First-principles data

gaseous AsEt⁻, doublet, anion of: ethylarsenic by ωB97X-D3(BJ) => Hirshfeld charge of the arsenic atom -0.66 e, Hirshfeld charge of the ethyl ligand -0.34 e, Hirshfeld N_α − N_β for the As atom 0.91, ethyl group Hirshfeld spin population 0.09
gaseous AsOBr2⁻, singlet, anion of: dibromooxoarsenic by ωB97X-D3(BJ) => Hirshfeld charge of the arsenic atom 0.22 e, Hirshfeld charge of the oxygen atom -0.48 e, Hirshfeld charge q(Br) per atom -0.37 e
gaseous AsCl2Br⁻, doublet, anion of: bromodichloroarsine by ωB97X-D3(BJ) => Hirshfeld charge of the arsenic atom 0.14 e, least positive Hirshfeld partial charge among the chlorine atoms -0.43 e, max. Hirshfeld charge on one Cl atom -0.21 e, Hirshfeld charge of the bromine atom -0.50 e, Hirshfeld N_α − N_β for the As atom 0.80, min. Hirshfeld spin on one Cl atom 0.06
gaseous As(NCO)3, name: tris(isocyanato)arsine by ωB97X-D3(BJ) => Hirshfeld charge of the arsenic atom 0.54 e, Hirshfeld charge on each isocyanato ligand -0.18 e
gaseous AsHMe⁺, singlet, cation of: hydrido(methyl)arsenic by ωB97X-D3(BJ) => Hirshfeld charge of the arsenic atom 0.75 e, charge from Hirshfeld population analysis on the lone H bound to the central As 0.06 e, Hirshfeld charge of the methyl ligand 0.20 e
gaseous AsH2Et, name: ethylarsine by ωB97X-D3(BJ) => Hirshfeld charge of the arsenic atom 0.09 e, Hirshfeld charge on each terminal H atom bonded to the central As -0.02 e, Hirshfeld charge of the ethyl ligand -0.05 e
gaseous As(CF3)2⁺, singlet, rearranged, cation of: bis(trifluoromethyl)arsenic by ωB97X-D3(BJ) => Hirshfeld charge of the arsenic atom 0.55 e
gaseous AsCl⁻, doublet, anion of: arsenic monochloride by ωB97X-D3(BJ) => Hirshfeld charge of the arsenic atom -0.62 e, Hirshfeld charge of the chlorine atom -0.38 e, Hirshfeld N_α − N_β for the As atom 0.93, Hirshfeld N_α − N_β for the Cl atom 0.07
gaseous As(CF3)2, name: bis(trifluoromethyl)arsenic by ωB97X-D3(BJ) => Hirshfeld charge of the arsenic atom 0.21 e, Hirshfeld charge on each trifluoromethyl ligand -0.11 e, Hirshfeld N_α − N_β for the As atom 0.88, Hirshfeld spin population on each trifluoromethyl ligand 0.06
gaseous AsH2(SMe)⁺, doublet, cation of: (methanethiolato)arsine by ωB97X-D3(BJ) => Hirshfeld charge of the arsenic atom 0.39 e, Hirshfeld charge on each terminal H atom bonded to the central As 0.06 e, Hirshfeld charge on the methanethiolato ligand 0.48 e, Hirshfeld N_α − N_β for the As atom 0.30, Hirshfeld atomic spin population of each lone hydrogen atom on the central arsenic 0.05, Hirshfeld spin population on the methanethiolato ligand 0.62
gaseous AsH2(OiPr), name: isopropoxyarsine by ωB97X-D3(BJ) => Hirshfeld charge of the arsenic atom 0.21 e, Hirshfeld charge on each terminal H atom bonded to the central As -0.03 e, sum of Hirshfeld atomic charges over the isopropoxido ligand -0.15 e
gaseous AsH2(CF3)⁺, doublet, cation of: (trifluoromethyl)arsine by ωB97X-D3(BJ) => Hirshfeld charge of the arsenic atom 0.59 e, Hirshfeld charge q(H) per atom 0.11 e, net charge on the trifluoromethyl ligand from Hirshfeld population analysis 0.20 e, Hirshfeld N_α − N_β for the As atom 0.81, Hirshfeld spin population on each H atom 0.04, net spin population on the trifluoromethyl moiety from Hirshfeld partitioning 0.11